With r2SCAN+U, we obtain for V2Cr4O9 [P-3c1] an effective mass of electrons in the (001) plane of 7.0 m0 and an electron effective mass along c of 48 m0.

Calculations on FeRh5Ga2 [I4/mmm] with r2SCAN yield an average QTAIM charge of Fe of 0.80 e, an average QTAIM charge of Rh of -0.41 e and an average QTAIM charge of Ga of 0.62 e.

With GW (G₀W₀@HSE06), we obtain for Sn2Zn2Sb3As [C2] a calculated bandgap energy of 0.5 eV.

Calculations on RuGdO4 [C2/c] with r2SCAN yield a b-axis electron effective mass of 2.4 m0, a conduction-band effective mass 5° off the bc-plane normal of 3.2 m0 and an effective electron mass at 5° to the c direction of 6.1 m0.

Calculations on Mn3K2Br2Cl6 [R-3m] with r2SCAN+U+rVV10 yield a T_CW of 0.87 K.

Calculations on NiMg2Ca8 [C2/m] with r2SCAN yield a cell volume per atom of 34 Å^3/atom.

Calculations on CoW3B3 [Cmcm] with r2SCAN yield a second-order elastic constant C44 of 215 GPa, a second-order elastic constant C55 of 257 GPa and a second-order elastic constant C66 of 254 GPa.

With r2SCAN+rVV10, we obtain for C13H10Cl2N2O [C2/c] a magnitude of C_Q(N) of 4.41 MHz, a maximum nitrogen nuclear quadrupole resonance (NQR) frequency of 3.64 MHz, an EFG tensor eigenvalue V_zz for Cl of 34.7 ×10²¹ V/m², an EFG asymmetry parameter η at the Cl site of 0.13, a magnitude of C_Q(Cl) of 68.6 MHz and a maximum chlorine nuclear quadrupole resonance (NQR) frequency of 34.4 MHz.

Calculations on Co2La2Ca [Cmmm] with r2SCAN yield an average Bader volume of Ca of 34.3 Å³, an average Bader volume of La of 30.3 Å³ and an average Bader volume of Co of 24.2 Å³.

Calculations on UK2AsS5 [Cmc21] with r2SCAN+rVV10 yield a total magnetic moment per atom of 0.0 μ_B/atom.

With r2SCAN shifted to the HSE06 gap, we obtain for TiIn3Mg2S8 [R-3m] a refractive index extrapolated to infinite wavelength of 2.37, an electronic dielectric constant of 5.63, a refractive index n (λ = 589 nm) of 2.61, a long-wavelength Δn of 0.109, a birefringence (λ = 589 nm) of 0.214 and a direct absorption onset at α = 1 μm⁻¹ of 2.02 eV.

With r2SCAN, we obtain for RhMn2Hf3 [P4/mmm] a wavelength of the reflectance dip of 480 nm and a dip reflectivity R_dip of 49 %.

With r2SCAN+rVV10, we obtain for K2PtI6 [P4/mnc] a band gap pressure coefficient of -62.9 meV/GPa, a calculated slope of E_g versus the natural logarithm of volume of 1.06 eV, a calculated derivative of the smallest direct gap with respect to ln V of 1.08 eV and a bulk modulus of 16.8 GPa.

With r2SCAN+rVV10 shifted to the HSE06 gap, we obtain for KMg4Sb3 [P4/mmm] a refractive index extrapolated to infinite wavelength of 2.93, an electronic dielectric constant of 8.61, a refractive index n (λ = 589 nm) of 3.46, a long-wavelength Δn of 0.079, a birefringence (λ = 589 nm) of 0.242 and a direct absorption onset at α = 1 μm⁻¹ of 1.82 eV.

Calculations on TiCr2O4 [I41/amd] with r2SCAN+U yield an E above hull of 113 meV per atom and a density of 4.16 g/cm^3.

Calculations on Zn4Rh4La3 [Immm] with r2SCAN yield a cell volume per atom of 20 Å^3/atom.